DFT results

WMo2Cr [F-43m] by r2SCAN meta-GGA → unit cell dimension a 6.171 Å, D_calc 12.09 g/cc, average nearest-neighbor distance ⟨d_NN⟩ 2.672 Å, minimum distance from Mo to its nearest neighbors 2.672 Å, longest Mo–X distance (X = first-shell neighbor) 2.672 Å